DFT results

Q: What does mBJ give for InAl₅Sb₆ (Pm)?
A: The hole mass (harmonic mean over directions) is 0.246 m_e.

Q: What does r2SCAN give for SrGa₂AsPO₇ (R3) (remark: doubtful)?
A: The hole mass (harmonic mean over directions) is 7.638 m_e.

Task: estimate the r2SCAN result for Lu2Si2O7 (Fd-3m).
Answer: hole mass (harmonic mean over directions) 1.344 m_e

Task: estimate the WC result for Bi2S2Se (Immm).
Answer: hole mass (harmonic mean over directions) 0.215 m_e

Task: estimate the GLLB-SC result for PbIBr₂ (C2/m) (remark: doubtful).
Answer: hole mass (harmonic mean over directions) 4.749 m_e

Q: What does r2SCAN give for In₂Ga₃Al₃As₈ (P3m1)?
A: The hole mass (harmonic mean over directions) is 0.192 m_e.

Q: What does SCAN give for Sr₆TeS₄Se (C2/m) (under 1.5 GPa)?
A: The hole mass (harmonic mean over directions) is 0.532 m_e.

Task: estimate the TM result for Li5AgS4 (C2/m) (remark: doubtful: the gap is so narrow that the bands may be inverted).
Answer: hole mass (harmonic mean over directions) 1.515 m_e

Task: estimate the r2SCAN result for Ca3Mg6BiSb2As3 (P31m).
Answer: hole mass (harmonic mean over directions) 0.275 m_e

Q: What does MS-PBEl give for Ag₃BrI₂ (Imm2)?
A: The hole mass (harmonic mean over directions) is 0.540 m_e.

Q: What does r2SCAN give for Cs₂RbKCd₄P₄ (C2/m) (biaxially strained by -2% in the (010) plane)?
A: The hole mass (harmonic mean over directions) is 0.142 m_e, the energy relative to the unstrained cell is 5.723 meV/atom and the mean in-plane stress, positive in tension is -1.394 GPa.

Task: estimate the SCAN+rVV10 result for LiHfIrSi (F4̄3m).
Answer: hole mass (harmonic mean over directions) 0.621 m_e